Computed values

Calculations on SrZn2 (P6/mmm) with PBEsol yield a DOS within ~0.2 eV of EF of 0.720 states/eV per atom, an avg. Fermi velocity vF of 5.790 10⁵ m/s, a Drude plasma energy ħω_p averaged over directions of 5.916 eV, a ħω_p,ab of 6.215 eV, a bare c-axis plasma frequency ωp,c of 5.269 eV and a bulk resistivity × MFP, directional mean of 10.28 10⁻¹⁶ Ω m².